Computed values

optB86b-vdW gives the neutral point defect La_{Fe} in La2Ru3Fe [R-3m, rhombohedral] (24 atoms/cell) an average DOS within approximately ±0.4 eV of the Fermi level of 1.167 states/eV per atom, a spin polarisation in the vicinity of the Fermi level of -13.94 %, a total magnetization of the cell of 6.535 μ_B and a maximum atom-resolved spin moment of 2.093 μ_B.
PET-MAD-S 1.6 (machine-learned potential) predicts that the neutral point defect V_{Ir} (site 1 of 3) in Hf2Ir5Pt [Pbam, orthorhombic] (32-atom supercell, elemental reference states) has a formation energy E_f of 2.52 eV.